Calculated properties

| compound | symmetry | case | method | remark | formation energy with Fermi level at valence band top (charge 0) [eV] |
|---|---|---|---|---|---|
| Ca9CdO10 | C2/m | Co on Cd's site, in the growth that favours it most | r2SCAN with HSE06 band edges | further charges may be stable | 0.89 |
| Mg3TeO6 | R-3 | manganese substitutional on magnesium (Mn_{Mg}), in the growth that favours it most | r2SCAN with HSE06 band edges | - | 0.75 |